crystal & space group & system & theory & remark & electron work function [eV] & lab value \\
\hline
Ni (557) surface & Fm-3m, No. 225 & vicinal to (111), no surface reconstruction & LDA on rescaled PBEsol geometries & not checked against measurements & 5.33 & Ni (Fm-3m): work function 5.35 eV \\